When substitutional Ga on the Zr site adjacent to an O-site vacancy (Ga_Zr–V_O) in baddeleyite (zirconium oxide) (charge -3, on the O site with 3 Zr at 2.05 to 2.16 Å, atom: Zr with 6 O at 2.08 to 2.24 Å and 1 Ga at 2.75 Å, 2.1 Å from the defect) is calculated with r2SCAN ΔSCF (remark: such values missed their lab check, which had only other elements), the core-level Zr 3d binding-energy shift (relative to the perfect crystal) is -2.05 eV, the initial-state part of the Zr 3d shift (relative to the perfect crystal) is -1.00 eV and the final-state (screening) part of the Zr 3d shift (relative to the perfect crystal) is -1.05 eV. When a Zr atom (bonded to 6 O at 1.99 to 2.61 Å and 1 Cl at 3.13 Å; bonded to the added Cl; 1.5 Å into the orthorhombic Hf0.5Zr0.5O2 from the interface) at an O vacancy with added Cl (charge +3; 0.5 Å into the amorphous SiO2 from the interface) in a stack of interface model of orthorhombic Hf0.5Zr0.5O2(100) on a-SiO2 is calculated with PBEsol ΔSCF on HSE06 geometries (remark: atoms' shifts narrowly missed their lab check; one small model of the interface; the alloy is an ordered stand-in; a final state kept from drawing electrons into an empty level), the core-level Zr 3d binding-energy shift (relative to the mean line inside the orthorhombic Hf0.5Zr0.5O2 without the defect) is 0.91 eV, the initial-state part of the Zr 3d shift (relative to the mean line inside the orthorhombic Hf0.5Zr0.5O2 without the defect) is 0.87 eV and the final-state (screening) part of the Zr 3d shift (relative to the mean line inside the orthorhombic Hf0.5Zr0.5O2 without the defect) is 0.04 eV.